{"compound": "orthorhombic Y-Pd-Ga compound YPdGa", "space_group": "#62", "system": "(0 0 1) surface, 11.3 Å film", "method": "r²SCAN+SOC", "electronic DOS in a window of about ±0.2 eV centered on the Fermi energy [states/eV per atom]": 0.628}
{"compound": "V5S4", "space_group": "I4/m", "system": "(101) surface, 11.8 Å film", "method": "r²SCAN+D3(BJ)-ATM", "electronic DOS in a window of about ±0.2 eV centered on the Fermi energy [states/eV per atom]": 0.624}